Simulation summary

formula & space group & theory & result \\
\hline
ScHf2N3 & P63mc & r2SCAN & formation enthalpy -2.07 eV/atom \\
BrGaSr₂ & P2₁/m & HSE06 & calculated smallest valence-to-conduction band separation at the same k-point 0.21 eV; calculated band-gap energy (incl. SOC) 0.09 eV \\